{"compound": "Ca2Mo3O8", "space_group": "P-1", "system": "(001) surface", "method": "r2SCAN+U+rVV10", "surface energy σ [J/m^2]": 1.11}
{"compound": "Mn₈Si", "space_group": "Fmm2", "system": "(010) surface plane", "method": "r2SCAN", "surface energy σ [J/m^2]": 1.54}
{"compound": "Zn₃K₂Se₄", "space_group": "Ibam", "system": "(001) surface plane", "method": "r2SCAN+rVV10", "remark": "may be polar", "surface energy σ [J/m^2]": 0.99}
{"compound": "KBiP2S6", "space_group": "P21", "system": "(10-1) surface", "method": "r2SCAN", "surface energy σ [J/m^2]": 0.15}